triclinic C14H14N4O4 [P-1, triclinic]
functional: HSE06+D3
lattice constant a: 4.672 Å
lattice constant b: 8.751 Å
lattice constant c: 8.974 Å
density: 1.476 g/cm³
mean distance to the nearest neighbour: 1.133 Å
shortest distance from N to its first shell of neighbours: 1.245 Å

tetragonal InZnCo2Ir2Hf2 [P-4m2, tetragonal]
functional: MS0
magnetic moment: 0.2 μB/atom